DFT results

Formula  System  Functional  Remark  Core-level Ti 2p3/2 binding-energy shift (relative to the substrate's own line) [eV]
clean anatase-TiO₂(101) slab  surface Ti atom (bonded to 5 O, and to N of the adsorbate; 0.8 Å below the adsorbate-free surface's top heavy atom) beside intact adsorbed aniline, θ = 0.86 nm⁻²  HSE06 ΔSCF on r2SCAN+rVV10 geometries  less sure, as electrons probably drifted into a level that the hole pulls down; less sure for a transition metal in a compound  -0.21